amorphous HfO$_2$ with 6.7 OH per 100 Å² of surface, reaction Hf(NMe2)4 → HfC8H24N4(H)* (in which the surface's O-H bond parts, with what it took from the surface in brackets; Hf(NMe2)4 = tetrakis(dimethylamido)hafnium) at a full inhibitor layer of butyl(dimethylamino)dimethylsilane (bound by SiMe2(nBu)(NMe2) + H* → SiC6H15* + C2H7N; 2.5 per nm²), surface cell area 1.19 nm², p = 10 Pa / transition-state theory on r2SCAN+rVV10 (remark: not checked against measurements; a product has no bond to the surface, and might desorb; one patch of a glass that a learned potential made; the product can fall back, so it assumes a further step that takes 1 s; with estimated vibrations) / log10(r$_{net}$ / s⁻¹) per site at 150 °C, competing reactions neglected: -22.1 / log10(r$_{net}$ / s⁻¹) per site at 250 °C, competing reactions neglected: -21.9 / log10(r$_{net}$ / s⁻¹) per site at 350 °C, competing reactions neglected: -21.7
bare (0001) face of ruthenium, reaction Hf(NMe2)4 → Hf(NMe2)3* + NMe2* (Hf(NMe2)4 = tetrakis(dimethylamido)hafnium) at a full inhibitor layer of diethyl disulfide (bound by Et2S2 → 2 C2H5S*; 2.5 per nm²), surface cell area 1.57 nm², p = 10 Pa / transition-state theory on rev-vdW-DF2//r2SCAN+rVV10 (remark: not checked against measurements; the inhibitors move aside, over an unknown barrier; with estimated vibrations) / base-10 logarithm of the unimolecular rate constant from the adsorbed state in s⁻¹ at 250 °C: -15.5
bare Cu(110), MoO2Cl2 adsorbed, 1.08 nm² cell / transition-state theory on r2SCAN+rVV10 (remark: a structure isn't fully relaxed) / Arrhenius E$_{des}$ for intact molecular desorption at 250 °C: 2.82 eV / base-10 logarithm of the Arrhenius A factor for non-dissociative desorption in s⁻¹ at 250 °C: 17.6 / log10 of the molecular desorption rate constant in s⁻¹ at 150 °C: -16.0 / log10 of the molecular desorption rate constant in s⁻¹ at 250 °C: -9.5 / log10 of the molecular desorption rate constant in s⁻¹ at 350 °C: -5.2 / log10 of the molecular desorption rate constant in s⁻¹ at 450 °C: -2.1
bare (110) face of tungsten, H2 adsorbed on a full inhibitor layer of methanethiol (bound by MeSH → CH3S* + ½ H2; 8.1 per nm²), surface cell area 1.48 nm², p = 10 Pa / transition-state theory on r2SCAN+rVV10 (remark: this method missed its lab check on layers' densities and losses) / log10 of the fractional coverage of physisorbed or chemisorbed intact molecules in equilibrium with the gas at 250 °C, not counting reactions: -8.0
amorphous SiO$_2$ with 4.1 OH per 100 Å² of surface, reaction Mo(CO)6 → Mo(CO)5* + CO at a full inhibitor layer of octylphosphonic acid (bound by OctPO3H2 + OH* → PC8H18O3* + H2O; 4.1 per nm²), less one molecule per cell,, surface cell area 1.45 nm², p = 10 Pa / transition-state theory on optB88-vdW//r2SCAN+rVV10 (remark: not checked against measurements; an unconfirmed saddle; one patch of a glass that a learned potential made; the reference layer relaxed to a lower form; the separated products may be too high; the slab has a lower form; with estimated vibrations) / log10(r$_{net}$ / s⁻¹) per site at 150 °C, competing reactions neglected: -16.3 / log10(r$_{net}$ / s⁻¹) per site at 250 °C, competing reactions neglected: -13.3 / log10(r$_{net}$ / s⁻¹) per site at 350 °C, competing reactions neglected: -11.2
clean TiN(100) surface, reaction Co(CO)3(NO) → O* + C3CoNO3* at a full inhibitor layer of aniline (bound by aniline → C6H6N* + ½ H2; 4.5 per nm²), surface cell area 1.78 nm², p = 10 Pa / transition-state theory on optB88-vdW//r2SCAN+rVV10 (remark: not checked against measurements; with estimated vibrations) / Arrhenius activation energy for reaction from the adsorbed state (250 °C): 2.10 eV / base-10 logarithm of the unimolecular rate constant from the adsorbed state in s⁻¹ at 250 °C: -9.6 / log10 k$_r$ (reverse reaction, k$_r$ in s⁻¹) at 250 °C: -3.9 / log10 of the reaction probability per surface collision at 250 °C: -23.7